First-principles data

trigonal Pd3TeS3Se2 [P3m1] (same cell size and shape as Pt3TeS3Se2) was studied in r2SCAN+rVV10+SOC, where its N(E) within ~0.2 eV of E_F equals 0.317 states/eV per atom.
Within hybrid DFT (HSE06), monoclinic Ge4Si3C [Pm] is found to have a N(E) within ~0.2 eV of E_F of 0.046 states/eV per atom.
AlTlBi2 [I-42d] was studied in DFT (r2SCAN), where its N(E) within ~0.2 eV of E_F equals 0.076 states/eV per atom.
Within DFT (r2SCAN), rhombohedral TaNb2B6 [R-3m] is found to have a N(E) within ~0.2 eV of E_F of 0.334 states/eV per atom.